DFT results

Task: estimate the HSE06 hybrid DFT result for the point defect F$_{i}$ in non-crystalline Ti$_{33.33}$O$_{66.67}$ (remark: this method failed its lab check; a learned potential made the glass; the carrier often lies away from the defect).
Answer: standard deviation of the (0/-1) trap level above E$_{V}$ among sites 0.29 eV